| formula | case | theory | remark | result |
|---|---|---|---|---|
| perovskite BaTiO3 with 2 K for Ba and 2 Ta for Ti per 8 formula units | one fully relaxed SQS supercell, Cm symmetry, apc ≤ bpc ≤ cpc | r²SCAN+rVV10 | not checked against measurements | cell parameter a 3.998 Å; length of lattice vector b 3.998 Å; cell length c 4.027 Å; volume per formula unit 64.36 Å^3; mean interoctahedral B–X–B bond angle 173.4 °; max. cell-angle deviation from 90° 0.1 ° |
| [Ta(C4H3O6)(OH)4]²⁻ anion in water | distorted octahedral, singlet, ligand bound by 1 alcohol O and 1 carboxyl O, protonated at alcohol O; ligand, in any protonation state: L-tartrate | B3LYP-D4/C-PCM with no outer waters | - | harmonic frequency of the highest-energy normal mode 3840 cm-1 |
| initially bare Si(100), with buckled dimers (p(2×2)), after adding 13.5 F per nm² | one impact of a neutral 35 eV Ar atom, incident along the normal, aimed at a point 0.1 Å from the highest Si atom, on a line that passes 1.30 Å from F 0.8 Å above the top and 1.50 Å from F 0.6 Å above the top, slab at 0 K | r2SCAN meta-GGA | not checked against measurements; one trajectory, not a mean | energy of the relaxed post-impact slab and all outgoing species at rest, relative to the initial slab plus the isolated projectile 2.55 eV |
| sixth transition state in the aqueous cleavage of the Ge-O bond of Ge(OH)3-OGe(OH)3 (a cluster model of GeO2) by oxalic acid | 3 further explicit waters, etchant at 1 mol/L, associative path; at this point: Ge-O breaks | B3LYP-D4/C-PCM | the vibrations don't confirm a saddle | Ge–O distance to the leaving group 3.104 Å; magnitude of the imaginary wavenumber 30 cm-1 |
| Si3H8* → SiH3SiH2* + SiH3* on Si/Mo3Si(110) (Si-terminated substrate, 8.9 added Si/nm²) | A = 1.35 nm² | rev-vdW-DF2 | this method missed its lab check on clean surfaces' barriers | energy barrier for the surface reaction from the adsorbed initial state 0.77 eV; transition-state energy relative to the separately adsorbed products 1.95 eV; TS energy vs. gas-phase reactant 0.18 eV |
| V_O defect in the interface region of Al2SiO5 on GaN(0001) | 0.8 Å into the amorphous Al2SiO5 from interface 1, the Ga face, (0001), of GaN against Al2SiO5, total charge +2, reaction: H in the O vacancy + H on a nearby anion → the vacancy + H2 | HSE06 hybrid DFT | one path at one site in one model; not checked against measurements | reverse activation energy 0.42 eV |
| gaseous VH(OEt)3 | name: triethoxohydridovanadium | ωB97M-V//ωB97X-D3(BJ) | - | cation energy change on optimisation from the neutral molecule's geometry (cation isomerises) -1.75 eV; negative-ion energy change on relaxing from the neutral's geometry -0.92 eV |
| hydrogen interstitial in a-SnO2 | sample mean, EF at the conduction-band edge, referenced to ½H2 | HSE06 (relaxed in HSE06) | a learned potential made the glass; the activation energy is too high, to judge by measurements on In-Ga-Zn oxides | formation energy of the most stable site plus percolation barrier for migration, charge +1 -0.50 eV |
| zircon-type hafnium orthosilicate | (Al_Si–Al_Si) defect complex, charge -1, spin 1/2, about Cs symmetry, nucleus: Hf with 8 O at 2.07 to 2.32 Å, 2.19 Å from the atom with the most spin | DD-PBE0 on HSE06 geometries | this charge is never the stable one; the isotropic part lacks core polarization | isotropic hyperfine coupling constant of ¹⁷⁷Hf -15.5 MHz; ¹⁷⁷Hf dipolar HFC A_dip (A∥ = A_iso + 2A_dip) -0.79 MHz |
| aqueous YF2(H2O)-OY(OH)2(H2O) + HF2⁻ reaction (Y–O cleavage, Y2O3 cluster model) | 3 additional explicit water molecules, 1 M etchant, pathway in which the metal first binds the incoming group | r²SCAN-D4/SMD//B3LYP-D4 | this method missed its lab check; another path, with a much lower barrier, may be taken instead; the metal has fewer neighbors than in many solids, so may react far more easily than its film; the metal may hold too few waters; ωB97M-V's barriers on metals are below measured ones; forms with a further bridge, which can be much lower, were left out | maximum Gibbs energy rise from the reactants or any minimum to a later transition state at 25 °C 29.6 kJ mol⁻¹; log10 of the reaction rate per bond in 1/s from the Eyring equation at 25 °C with 1 M etchant 7.6 |
| I adsorbed on clean InP(110), coverage 2.7 nm⁻² | cell area 1.47 nm² | r²SCAN+rVV10 | a rebuilt layer, which a real surface needn't reach | mean net atomic charge (Bader) of added I with 2 In neighbors -0.43 e; mean I-In bond distance for added I coordinated to 2 In 2.887 Å |
| alpha-gallium(III) nitride | (Mn_Ga–Zn_Ga) defect complex, charge +1, spin 1, about Cs symmetry, nucleus: Ga with 4 N at 1.92 to 2.03 Å, 3.2 Å from the atom with the most spin, mean of 2 alike | PBEsol on HSE06 geometries | - | ⁶⁹Ga quadrupole coupling constant 24.4 MHz; local spin population from Voronoi analysis 0.010 electrons |
| amorphous In-Ga-Zn oxide (In:Ga:Zn = 2:3:1) | O atom (bonded to 2 In and 1 Ga; 3.62 Å from the defect) at an O vacancy holding two H (charge 0; as two H on metals; the missing O was bonded to 1 In and 2 Ga; nearest metals In at 1.9 Å, Ga at 2.0 Å, Ga at 2.5 Å, Ga at 3.2 Å and Ga at 3.6 Å) | r2SCAN meta-GGA | such values missed their lab check; a learned potential made the glass; includes a lasting rearrangement of the glass | ¹⁷O QCC (C_Q) 5.76 MHz; asymmetry parameter of the nuclear quadrupole interaction 0.48 |
| A-type lanthanum(III) oxide | C_O, total spin moment of 1 μB in the +1 charge state and 2 μB in the 0 charge state, with a metastable structure in the +1 charge state | r2SCAN meta-GGA | one charge is never the lowest (negative U); a lower electronic state was found; such values missed their lab check | reorganization energy in charge state +1, from the optimized geometry of charge state 0 0.67 eV; Huang–Rhys factor S for relaxation in charge state +1 from the geometry of charge state 0 20; effective vibrational quantum ħΩ at charge +1 along the generalized coordinate Q between charge states +1 and 0 24 meV; reorganization energy in charge state 0, from the optimized geometry of charge state +1 0.71 eV; Huang–Rhys factor S for relaxation in charge state 0 from the geometry of charge state +1 21; effective vibrational quantum ħΩ at charge 0 along the generalized coordinate Q between charge states +1 and 0 25 meV |
| MoS2 monolayer after addition of Cl at an areal density of 2.9 per square nanometre | recoil ejection of Cl from the surface, single trajectory, Cl bonded to 2 Mo atoms of the slab and 4.29 Å lower than the highest atom, given 4.789 eV of kinetic energy along the outward normal, 1.40 nm² supercell, T = 0 K | r²SCAN molecular dynamics | - | normal kinetic energy of the Cl atom at 125.3 fs 0.53 eV; normal kinetic energy of the Cl atom at 159.27 fs 0.42 eV; normal kinetic energy of the Cl atom at 193.25 fs 0.36 eV; normal kinetic energy of the Cl atom at 227.22 fs 0.33 eV; normal kinetic energy of the Cl atom at 265.44 fs 0.29 eV; normal kinetic energy of the Cl atom at 307.9 fs 0.27 eV |
| acetylacetone (enol) adsorbed on hydroxylated α-Al2O3(1-102), with 4.1 terminal OH and 4.1 bridging OH per nm² | coverage 0.82 per nm², reacted: split into C5H7O2 (on Al) and H (on O), 1 O-H bond opened | ωB97M-V//r²SCAN+rVV10 | not checked against measurements; other products may be lower | E_ads for reactive adsorption from the gas phase (negative if exothermic) -1.93 eV |